Calculated properties

formula; symmetry; functional; cell volume per atom [Å^3/atom]
AlNi6Si; P4/mmm, #123; MS-PBEl; 10.7